Simulation summary

Crystal, System, Theory, Remark, "μ_after − μ_before for the surface in this step (per cell, outward component, without any gaseous product) [e Å]"
otherwise H-covered Si(001)-2×1, "reaction F* + H* → HF(g) (recombinative desorption) at facing atoms of two dimer rows (Ge-F and Ge-H), 2.36 nm² cell", r2SCAN+rVV10, "a state with two lone dangling bonds may have a lower, spin-polarized form", 0.20